{"formula": "MgZnO2 (Pmc21) with Si on 12.5% of the Mg sites (2.6×10²¹ cm⁻³)", "case": "ordered alloy, periodic array of neutral dopants, at the undoped r2SCAN lattice, no spin-orbit coupling", "xc": "HSE06 on r²SCAN geometries", "remark": "not checked against measurements; the Fermi level is uncertain", "Fermi energy E_F above the conduction-band minimum (CBM) [eV]": 2.279}
{"formula": "Cl-terminated Ge(001)-(2×1)", "case": "neutral S atom on Ge's site, 1.28 nm² cell", "xc": "RPBE//r²SCAN+rVV10", "remark": "r2SCAN+rVV10 missed its lab check", "segregation energy to the 2nd atomic layer from the 9th (negative = energetically favored) [eV]": -0.50, "ΔE_seg (L9 → L4, sub-dimer-row site), <0 favourable [eV]": -0.02, "E_seg, 9th → 6th layer (negative if favorable) [eV]": -0.03, "segregation energy from layer 9 to the outermost layer with the Cl at that surface site desorbed as ½ Cl2, negative if favored [eV]": -0.19}
{"formula": "niobium phosphide", "sg": "I41md, no. 109", "case": "unsupported 1.75-nm-thick nanosheet with (112) faces, made, 16 atomic layers, unlike faces with the top one Nb-terminated", "xc": "RPBE on rescaled r²SCAN geometries", "remark": "functionals differ widely on its moments", "max. site magnetic moment [Bohr magnetons]": 0.00}
{"formula": "the aqueous cleavage of the Si-N bond of Si(NH2)3-NHBH2 (a cluster model of SiBN) by water (helped by H3PO4)", "case": "3 further explicit waters, etchant at 1 mol/L, an alternative to the lowest path found, associative path", "xc": "r²SCAN-D4/SMD//B3LYP-D4", "remark": "this method missed its lab check; ωB97M-V's Si-N barriers are far below those from measured etch rates", "effective activation Gibbs energy at 25 °C (maximum rise above the lowest preceding minimum, reactants included) [kJ/mol]": 94.3}
{"formula": "an antiparallel bilayer of GaSe-type AlSe on SnS2 in AbC AccA stacking", "case": "sites lettered from the bottom, anions in capitals, strained to a common lattice", "xc": "r²SCAN+rVV10", "remark": "not checked against measurements", "VBM energy at 0.31 of the way from Γ to K, with the vacuum level above the slab set to zero [eV]": -6.059, "layer-resolved VBM weight (layer 1, numbered bottom to top) [%]": 7, "layer-resolved VBM weight (layer 2, numbered bottom to top) [%]": 93, "M-valley conduction band edge E_c relative to the vacuum level on the upper side [eV]": -5.136, "share of the CBM partial charge density in layer 1 from the bottom [%]": 98, "share of the CBM partial charge density in layer 2 from the bottom [%]": 2}
{"formula": "beta-silicon nitride", "case": "C_Si-C_Si, net spin 1 μB at charge -1 and 0 μB at charge -2, in a metastable form at charge -2", "xc": "r²SCAN", "remark": "one charge is never the lowest (negative U); such values missed their lab check", "emission FWHM at 0 K for hole capture in charge state -2 [eV]": 0.69}
{"formula": "Ge(111) surface with each top-layer Ge bonded to one Cl, after 0.8 O/nm² are adsorbed", "case": "1.25 nm² cell", "xc": "r²SCAN+rVV10", "remark": "a rebuilt layer, which a real surface needn't reach; this method missed its lab check on level shifts", "highest occupied energy level in the top half of the slab with respect to vacuum [eV]": -6.22, "conduction band edge of the slab's upper half on the absolute (vacuum) scale [eV]": -5.43}
{"formula": "amorphous-phase Ga2O3", "case": "O atom (bonded to 3 Ga; 2.08 Å from the defect) at an O vacancy with one H 2.1 Å away (charge -1; as H on metal; the missing O was bonded to 3 Ga; the metals nearest to the vacant site are Ga at 1.4 Å, Ga at 1.6 Å, Ga at 2.2 Å, Ga at 3.2 Å and Ga at 3.6 Å)", "xc": "r²SCAN", "remark": "not checked against measurements; a learned potential made the glass; metals trap two of the electrons; without the cell's charged background, about 0.2 eV higher per unit of positive charge; with the core hole its sign may differ", "O 1s binding energy shift in the initial-state approximation, relative to the O mean in the pristine film [eV]": 0.44, "O 1s BE shift (initial state only, same atom, defective minus pristine) [eV]": 0.31}
{"formula": "the reaction Ni(dmap)2(g) + 2 BH3(g) → Ni(s) + 2 BH2OCH(CH2N(CH3)2)(CH3)(g) + H2(g)", "case": "dmap: 1-dimethylamino-2-propoxide", "xc": "CCSD(T) with measured sublimation enthalpies", "enthalpy of reaction at 298 K [eV]": -3.87}
{"formula": "4H-silicon carbide", "case": "Ga_Si-O_C, in its lowest form at each charge", "xc": "r²SCAN", "remark": "not checked against measurements", "V_rel (q = +1, E_F = VBM) [Å^3]": 2.4, "V_rel (q = +1, E_F = CBM) [Å^3]": 2.7, "linear strain dependence of the formation energy under in-plane biaxial tension on (001), defect charge +1, Fermi level pinned at the valence band edge [meV/%]": -88, "linear coefficient of E_f(ε) for uniaxial stress in the [100] direction, ε > 0 in tension, charge state +1, ε_F at the VBM [meV/%]": -35}
{"formula": "(V_O + H) near the interface of amorphous SiO2 with overlying monoclinic HfO2(001)", "case": "0.6 Å into the amorphous SiO2 from interface 1", "xc": "TASK", "remark": "one site in one model; the passivant doesn't stay bonded at the defect; a nearby site is lower; a lower state of another sort isn't counted; includes a wider rearrangement of the stack; the same calculation in HSE06 missed its lab check", "defect level (+3/+1) measured from the valence band edge of monoclinic HfO2 [eV]": 2.49}
{"formula": "HfB2", "sg": "P6/mmm", "case": "dissolved Zn, rich limits set by the pure elements or spontaneous vacancies, ignoring other compounds", "xc": "optB86b-vdW on r²SCAN geometries", "remark": "not checked against measurements; may not be converged with the cell's size; this route is in doubt", "equilibrium E_a for interstitial diffusion from the ground-state site, Hf-rich [eV]": 10.16, "equilibrium E_a for interstitial diffusion from the ground-state site, B-rich [eV]": 10.26}
{"formula": "Mn diffusion along the coincidence interface of Ru(0001) with β-Si3N4(0001)", "case": "matched at 25:3 surface cells, rotated by 30°, Si3N4 strained by 2.6% and 2.6%", "xc": "RPBE", "remark": "the same calculation in r2SCAN missed its lab check; an idealized interface", "excess energy of Mn on a substitutional site over the most favorable Mn configuration there [eV]": 0.00, "relative stability of the Mn_Ru–V_Ru pair (energy above the most stable Mn state there) [eV]": 0.91, "energy of the Mn interstitial/interstitialcy relative to the lowest-energy Mn configuration there [eV]": 0.75}
{"formula": "clean aluminum (111) surface", "case": "ordered monolayer of the alcohol C10H5F17O (R-OH → RO* + ½ H2, R = 1H,1H,2H,2H-perfluorodecyl), 2.42 molecules per nm², 1 per cell", "xc": "BEEF-vdW on rev-vdW-DF2 geometries", "remark": "not checked against measurements; a thicker slab binds a little more weakly", "energy of reaction per attached molecule starting from the unfunctionalised substrate and the gas (negative if downhill) [eV]": -1.83}
{"formula": "In-Zn-O in the amorphous phase (In:Zn at. ratio 1:3)", "case": "O atom (bonded to 3 In and 1 Zn; 2.75 Å from the defect) at interstitial H (charge +1; as a hydroxyl; nearest metals Zn at 2.3 Å, In at 2.5 Å, In at 2.5 Å, In at 2.7 Å and In at 2.8 Å)", "xc": "HSE06 on r²SCAN geometries", "remark": "such values missed their lab check; a learned potential made the glass", "¹⁷O NMR quadrupolar coupling parameter C_Q [MHz]": -2.03}
{"formula": "BF3 adsorbed at the bare (10-10) facet of AlN", "case": "coverage 1.08 per nm², reacted: split into BF2 (on Al and N) and F (on Al), 1 B-F bond opened", "xc": "r²SCAN+rVV10", "remark": "not checked against measurements; other products may be lower", "energy of reactive adsorption from the gas phase, negative for exothermic adsorption [eV]": -3.59}
{"formula": "bixbyite indium oxide", "sg": "Ia-3, no. 206", "case": "Ga_In-Si_In, charge +1, on the In site with 6 O at 2.13 to 2.23 Å, atom: O with 1 Si at 1.69 Å and 3 In at 2.37 to 2.50 Å, 1.7 Å from the defect", "xc": "PBEsol ΔSCF on r²SCAN geometries", "remark": "such values missed their lab check", "O 1s binding energy shift with respect to the pristine bulk [eV]": 0.70}
{"formula": "bare Si0.5Ge0.5(100) slab with surface dimers buckled in a p(2 × 2) pattern", "case": "surface Si atom (bonded to Si and 2 Ge, and to N of the adsorbate; 0.6 Å below the adsorbate-free surface's top heavy atom) beside intact adsorbed Hf(NMe2)4, coverage 0.82 per nm²", "xc": "PBEsol ΔSCF on r²SCAN+rVV10 geometries", "remark": "its lab check passed, but had no case like this; one random arrangement of the alloy; a bond of the surface opens", "Si 2p3/2 BE (vs. E_vac of the adsorbate-free surface, one-point calibration to experiment) [eV]": 104.61, "Si 2p3/2 relative binding energy (substrate line set to zero) [eV]": 0.32}
{"formula": "α-alumina", "sg": "R-3c, no. 167", "case": "Cl_O-Mg_Al, in its lowest form at each charge", "xc": "HSE06", "remark": "not checked against measurements", "algebraically smallest eigenvalue of P_ij, the elastic dipole tensor, in the 0 charge state (positive if the crystal expands) [eV]": 16.6, "middle principal value of the elastic dipole tensor P_ij at q = 0 (positive = expands the crystal) [eV]": 24.8, "largest principal value of the elastic dipole tensor in charge state 0 (positive for lattice expansion) [eV]": 31.9}
{"formula": "gaseous La(tBu)2", "case": "name: bis(tert-butyl)lanthanum", "xc": "ωB97M-V//ωB97X-D3(BJ)", "remark": "not checked against measurements", "adiabatic electron affinity including structural rearrangement of the anion [eV]": 0.63}
{"formula": "amorphous ZnSnO3", "case": "reaction Zn-O + H2O → Zn-OH + H-O of one molecule with one Zn-O bond, lowest found in a search over such bonds", "xc": "r²SCAN on r²SCAN+rVV10 geometries", "remark": "the same calculation in r2SCAN+rVV10 missed its lab check on reaction energies; a learned potential made the glass; the search is unsure in glasses with a metal; the attacked bond doesn't fully break", "Δ_rE relative to the infinitely separated molecule and glass, negative if exoergic [eV]": -0.10}
{"formula": "pristine Mo(110)", "case": "band of the in-plane vibration of H bonded to three Mo (mixed with the up-and-down vibration of H bonded to three Mo; 2 modes per cell) at the reacting site after the step BH3 → BH2* + H*, 1.1 nm² cell", "xc": "rev-vdW-DF2", "remark": "such values missed their lab check in r2SCAN+rVV10; the product may have lower forms", "intensity-weighted band centre (harmonic) [cm^-1]": 781}
{"formula": "reaction Ti(N(CH3)2)3(Cp)* → Ti(CH3NCH2)(N(CH3)2)2(Cp)* + H* on Si-terminated C54-TiSi2(111) precovered with 17.6 Ti per nm²", "case": "1.82 nm² cell", "xc": "harmonic transition-state theory on rev-vdW-DF2", "remark": "this method missed its lab check on clean surfaces' barriers; the program warned about an electronic state; may be too fast, as any rise to the separated fragments isn't counted", "log10 of the reactive sticking coefficient at 300 °C": 0.0}
{"formula": "aqueous cleavage of the Si-Si bond of Si(OH)3-SiH2PH2 (a cluster model of phosphorus-doped silicon) by F⁻", "case": "3 further explicit waters, etchant at 1 mol/L, associative path", "xc": "r²SCAN-D4/SMD//B3LYP-D4", "remark": "this method missed its lab check", "effective activation Gibbs energy at 25 °C (maximum rise above the lowest preceding minimum, reactants included) [kJ/mol]": 45.2, "decadic logarithm of the Eyring–Polanyi rate per bond in s⁻¹ at 25 °C with etchant at 1 mol dm⁻³": 4.9}
{"formula": "2D α-In2Se3-like GaInSe2Te with the bottom-to-top atomic sequence Se-Ga-Te-In-Se", "case": "relaxed from a polar start, fourfold metal below and sixfold above", "xc": "LDA", "remark": "not checked against measurements; rough, as the gap is nearly or fully closed; another form is lower than the polar one", "valence band edge referenced to the upper vacuum level [eV]": -5.434, "CBM energy referenced to the top-surface vacuum level [eV]": -5.470}
{"formula": "gaseous WOCl4(py)", "case": "name: tetrachlorooxo(pyridine)tungsten", "xc": "ωB97M-V without VV10//ωB97X-D3(BJ)", "remark": "not checked against measurements", "mean static electronic polarizability ⟨α⟩ [Å^3]": 25.0}
{"formula": "interstitial H near the interface of ZrO2/SiO2 on Si(001)", "case": "2.0 Å into the amorphous ZrO2 from interface 3, the second interface of SiO2 with ZrO2, bonded to 1 O at charge +1, bonded to 2 Zr at charge -1", "xc": "HSE06", "remark": "one site in one model", "spin-only total magnetic moment of the supercell, charge state +1 [Bohr magnetons]": 0.00, "distance from the H atom to its nearest bonded neighbor, O, in the +1 charge state [Å]": 0.996, "intrinsic atomic orbital charge, H atom, q = +1 [e]": 0.36}
{"formula": "BSG oxide with a 4:15 B-to-Si atomic ratio (simulation cell Si30B8O72)", "case": "reaction Si-O + H2 → Si-H + H-O of one molecule with one Si-O bond, at one 1.62 Å bond picked as typical, with the attacked Si bonded to 4 O, and the leaving O to 2 Si at an angle of 136° to the bond", "xc": "r²SCAN on r²SCAN+rVV10 geometries", "remark": "the same calculation in r2SCAN+rVV10 missed its lab check on reaction energies; the glass is a bond-switching model", "Δ_rE relative to the infinitely separated molecule and glass, negative if exoergic [eV]": 1.40}
{"formula": "wet-etch step in which H3PO4 in water breaks the Si-O bond of the SiO2 cluster model Si(OH)3-OSi(OH)3", "case": "4 further explicit waters, etchant at 1 mol/L, associative path", "xc": "PBE0-D3(BJ)/SMD//B3LYP-D4", "remark": "this method missed its lab check", "effective activation Gibbs energy at 25 °C (maximum rise above the lowest preceding minimum, reactants included) [kJ/mol]": 64.7, "decadic logarithm of the Eyring–Polanyi rate per bond in s⁻¹ at 25 °C with etchant at 1 mol dm⁻³": 1.5}
{"formula": "reaction in which HO2⁻ in water oxidizes the silicon–silicon bond of the Si model cluster SiH2(SiH3)-SiH3", "case": "no further explicit waters, etchant at 1 mol/L, multistep oxidation", "xc": "DLPNO-CCSD(T)/CBS//B3LYP-D4 plus ωB97M-V/SMD solvation", "remark": "this method missed its lab check; the change with temperature is unreliable; with so few waters the barrier may be far off", "decadic logarithm of the Eyring–Polanyi rate per bond in s⁻¹ at 80 °C with etchant at 1 mol dm⁻³": 7.2}
{"formula": "In-Ga-O in the amorphous phase (In:Ga at. ratio 1:5)", "case": "O atom (bonded to 1 In and 2 Ga; 3.53 Å from the defect) at interstitial H (charge -1; as a hydroxyl; nearest metals Ga at 2.2 Å, In at 2.6 Å, Ga at 2.8 Å, Ga at 2.8 Å and Ga at 3.1 Å)", "xc": "HSE06 on r²SCAN geometries", "remark": "such values missed their lab check; a learned potential made the glass; metals trap two of the electrons, and in HSE06 such forms are almost never as stable as charge +1; includes a lasting rearrangement of the glass; the sign means little, as η is near 1", "¹⁷O NMR quadrupolar coupling parameter C_Q [MHz]": -2.67}
{"formula": "additional S atom in a-Ta2N", "case": "in one cell, at the highest saddle of the easiest endless path, with nearby atoms Ta 2.35, Ta 2.40, Ta 2.41, Ta 2.44, Ta 2.60, N 2.68, Ta 2.68 Å away, without zero-point energy", "xc": "PBEsol on rescaled r²SCAN geometries", "remark": "not checked against measurements; a most stable site has a host atom moved to another place, and a lower one may have been missed; an unconverged hop may be higher; for H in metallic glasses such barriers are mostly above the measured ones; a learned potential made the glass", "diffusivity activation energy (E_a) [eV]": 3.44}